Computed values

crystal, symmetry, case, functional, calculated bandgap energy [eV]
TiTa2W4, C2/m, "(001) surface, 7.1 Å film", optPBE-vdW, 0.00
HgB₂C₈N₈, No. 164, "two-dimensional crystal, 2 layers", HSE06+D3, 6.16
AgHS, Aem2, "sheet, 2 layers", r2SCAN+rVV10, 1.96
Zr₂PtGa₂ (100) surface, No. 127, 9.7 Å film, HISS, 0.00
Ge9C, Imm2, "(100) surface, 3.8 Å film", HSE06, 1.15
Zr₂Rh₂SbAs, No. 115, -, HSE06, 1.52
Ba2MgAu, R3m, -, HSE06, 0.00
Sn₂PtS₄Se₂, No. 8, -, HISS, 2.23
Sr2PbSn3Se9, C2, -, PBEsol, 0.00
Cu₃AgP₄Se₄, No. 6, -, r2SCAN, 0.00
ordered Ga₀.₂Al₀.₈N (001) surface, No. 71, 21.7 Å film, HSE06, 2.38
ZnMoN₂ (11-20) surface, No. 194, 7.2 Å film, HISS, 1.12